{"formula": "substitutional nitrogen impurity (N_O) in low-density (5.24 g cm⁻³) amorphous InGaZnO4", "case": "mean across 6 sites, local environment of the replaced O: 2 × Ga + 1 × Zn", "xc": "HSE06", "remark": "a learned potential made the glass; not checked against measurements, and a related check on crystals missed", "charge-state transition level (1+/1-) referenced to the VBM [eV]": 1.53}
{"formula": "wurtzite gallium(III) nitride", "sg": "P6_3mc, No. 186", "case": "pair made of the N self-interstitial and a substitutional B impurity at the Ga site, lowest-energy structure taken separately for each charge", "xc": "HSE06", "remark": "not checked against measurements", "charge-state transition level (1+/0) referenced to the VBM [eV]": 1.44, "pressure coefficient of the energy separation from the VBM up to the (+1/0) level [meV/GPa]": -9, "pressure dependence of the (+1/0) level depth below E_C, d(E_C − E_T)/dP [meV/GPa]": 47}
{"formula": "Co_Se defect in a free-standing 2H-WSe2 monolayer", "xc": "HSE06", "remark": "such values missed their lab check", "charge-state transition level (1+/0) referenced to the VBM [eV]": 0.55, "charge-state transition level (1+/0) under the CBM [eV]": 1.53, "(+1/0) charge transition level relative to the vacuum level [eV]": -4.92, "charge-state transition level (0/1-) referenced to the VBM [eV]": 1.73, "charge-state transition level (0/1-) under the CBM [eV]": 0.35, "(0/-1) charge transition level relative to the vacuum level [eV]": -3.75}
{"formula": "zinc blende ZnSe", "case": "substitutional Sb impurity at the Se site", "observed": "ZnSe (F-43m): defect level above the valence band = 0.7 eV (for Sb, acceptor, Se site, first of two levels), defect level above the valence band = 1.3 eV (for Sb, acceptor)", "xc": "DD-RSH-CAM", "remark": "a charge may not be stable; this method missed its lab check", "charge-state transition level (3+/1+) referenced to the VBM [eV]": 0.21, "charge-state transition level (3+/1+) under the CBM [eV]": 2.87, "charge-state transition level (1+/0) referenced to the VBM [eV]": 0.79, "charge-state transition level (1+/0) under the CBM [eV]": 2.29, "charge-state transition level (0/1-) referenced to the VBM [eV]": 1.33, "charge-state transition level (0/1-) under the CBM [eV]": 1.75}
{"formula": "Si2ON2", "sg": "Cmc21", "case": "interstitial W", "xc": "HSE06", "remark": "a lower state may be missing; spin-orbit coupling matters here, and is left out; less sure for a partly filled d or f shell; a charge may not be stable; the host's gap may be too narrow; this method missed its lab check", "charge-state transition level (2-/3-) referenced to the VBM [eV]": 5.56, "charge-state transition level (2-/3-) under the CBM [eV]": 1.03}
{"formula": "monoclinic ZrO2", "sg": "P21/c", "case": "interstitial As", "xc": "r²SCAN with HSE06 band edges", "remark": "a lower state may be missing; an unsure finite-size correction; the host's gap may be too narrow", "charge-state transition level (5+/3+) referenced to the VBM [eV]": 1.31, "charge-state transition level (5+/3+) under the CBM [eV]": 3.90}
{"formula": "bixbyite indium sesquioxide", "case": "Ru interstitial", "xc": "r²SCAN with HSE06 band edges", "remark": "a lower state may be missing; less sure for a partly filled d or f shell; an unsure finite-size correction; the host's gap may be too narrow", "charge-state transition level (4+/3+) referenced to the VBM [eV]": 0.94, "charge-state transition level (4+/3+) under the CBM [eV]": 1.67, "charge-state transition level (3+/2+) referenced to the VBM [eV]": 1.52, "charge-state transition level (3+/2+) under the CBM [eV]": 1.08}
{"formula": "vacancy of W beside an adatom of H in free-standing monolayer 2H-WS2", "xc": "rev-vdW-DF2", "remark": "such values missed their lab check", "charge-state transition level (1+/0) referenced to the VBM [eV]": 0.14, "charge-state transition level (1+/0) under the CBM [eV]": 1.73, "(+1/0) charge transition level relative to the vacuum level [eV]": -5.79, "charge-state transition level (0/1-) referenced to the VBM [eV]": 1.11, "charge-state transition level (0/1-) under the CBM [eV]": 0.76, "(0/-1) charge transition level relative to the vacuum level [eV]": -4.82}
{"formula": "monoclinic arsenic(III) selenide", "sg": "P2_1/c, No. 14", "case": "Cl interstitial", "xc": "DD-RSH-CAM", "remark": "a lower state may be missing; this method missed its lab check", "charge-state transition level (1+/1-) referenced to the VBM [eV]": 0.91, "charge-state transition level (1+/1-) under the CBM [eV]": 1.28}
{"formula": "hafnium orthosilicate", "sg": "I4_1/amd, No. 141", "case": "substitutional P impurity at the Si site, spin state with total moment 1 μB for defect charge -4 and 0 μB for defect charge -5", "xc": "DD-r²SCAN", "remark": "it has rearranged away from the named sites; one charge is never the lowest (negative U); an unsure charge correction", "charge-state transition level (4-/5-) referenced to the VBM [eV]": 7.37, "charge-state transition level (4-/5-) under the CBM [eV]": 1.21}
{"formula": "alpha-quartz silicon dioxide", "case": "N interstitial, spin state with total moment 1 μB for defect charge -2 and 0 μB for defect charge -3, metastable form of the defect at charge -3", "xc": "r2SCAN", "remark": "one charge is never the lowest (negative U); an unsure charge correction; this method missed its lab check", "charge-state transition level (2-/3-) referenced to the VBM [eV]": 5.95, "charge-state transition level (2-/3-) under the CBM [eV]": 0.66}
{"formula": "an extra Ru atom in silicon-rich hydrogenated amorphous silicon nitride (SiN:H) with 13% H", "case": "mean over cells' lowest sites", "xc": "r²SCAN+rVV10 on r²SCAN geometries", "remark": "not checked against measurements; the glass is a bond-switching model; a charge between them is left out, as it didn't stay on the guest; inside a band", "charge-state transition level (4+/2+) referenced to the VBM [eV]": -0.59}
{"formula": "an extra Mg atom in organosilicate glass (SiCOH) with one methyl group to three Si", "case": "mean over cells' lowest sites", "xc": "DD-PBE0 on r²SCAN geometries", "remark": "not checked against measurements; the glass is a bond-switching model", "charge-state transition level (2+/0) referenced to the VBM [eV]": 5.86}
{"formula": "zinc-blende CdS", "sg": "F-43m", "case": "Al on Cd's site", "observed": "CdS (P63mc): defect level below the conduction band = 0.03 eV (for Al, donor, on Cd site), defect level below the conduction band = 0.03 eV (for Al, donor, Cd site)", "xc": "r²SCAN with HSE06 band edges + a hydrogenic model with r²SCAN's band mass", "remark": "this method missed its lab check", "charge-state transition level (1+/0) referenced to the VBM [eV]": 2.08, "charge-state transition level (1+/0) under the CBM [eV]": 0.03}
{"formula": "C-type dysprosium(III) oxide", "case": "substitutional Ca impurity at the Dy site, site 8a, first coordination shell 6 × O, average site–O distance 2.28 Å", "xc": "HSE06", "remark": "a lower state may be missing; a charge may not be stable; the host's gap may be too narrow; not checked against measurements; 4f levels left out", "charge-state transition level (0/1-) referenced to the VBM [eV]": 0.57, "charge-state transition level (0/1-) under the CBM [eV]": 4.90}
{"formula": "polar orthorhombic hafnium dioxide", "sg": "Pca2_1, No. 29", "case": "substitutional Ti impurity at the Hf site, spin state with total moment 1 μB for defect charge +1 and 0 μB for defect charge 0", "xc": "HISS", "remark": "the same atoms are lower as another defect; the host itself traps this carrier about as well; this method missed its lab check", "charge-state transition level (1+/0) referenced to the VBM [eV]": 0.98, "charge-state transition level (1+/0) under the CBM [eV]": 5.99}